When the Co2(CO)8/Al(N(CH3)2)3/H2 thermal ALD process for CoAl on Al/Co-terminated CoAl(110) (doses: 10 Pa for 2 s then 100 Pa for 10 s then 100 Pa for 10 s, with 5 s purges) is calculated with a mean-field microkinetic model on rev-vdW-DF2 (worse than guessing on published processes) (remark: this model missed its lab check; growth from the precursor alone may be false; the model has no sink for the precursor's carbon, so any that stays limits growth; by-products leave only because the model's crowding weakens their binding; unlimited, CVD-like growth from an endless supply of gas, off the film's composition, with solid C favoured), the net Al GPC at 400 °C is 490 atoms/nm² and the net Co GPC at 400 °C is 160000 atoms/nm².